First-principles data

Task: estimate the DD-PBE0 on HSE06 geometries result for an interstitial molybdenum atom in 4H-carborundum (polytype 4H, defect charge +1, total spin 1/2, point group close to C3v).
Answer: total net spin on carbon atoms 0.28 electrons, total net spin on molybdenum atoms 0.58 electrons and total net spin on silicon atoms 0.14 electrons

Q: What does DD-PBE0 on HSE06 geometries give for a mercury substitutional in carbon (C) (space group Fd-3m, no. 227) (S = 1/2 center, net charge -1, symmetry ~C3v)?
A: The total net spin on carbon atoms is 0.84 electrons and the total net spin on mercury atoms is 0.16 electrons.